Calculated properties

* methylated amorphous SiO2 with 2.8 Si-CH3/nm² and 1.4 OH/nm² (model of SiOCH), reaction [CHO2]* + Ru(tmm)(CO)3 → [CHO2]Ru(tmm)(CO)2* + CO (Ru(tmm)(CO)3 = tricarbonyl(trimethylenemethane)ruthenium) at a full inhibitor layer of HCOOH (bound by HCOOH + OH* → CHO2* + H2O; 1.4 per nm²), 1.45 nm² periodic slab model: r²SCAN+rVV10 (remark: not checked against measurements; an unconfirmed saddle; one patch of a glass that a learned potential made; the slab may have a lower form) transition-state energy relative to the separated reactants 1.45 eV, activation energy from the adsorbed state 1.97 eV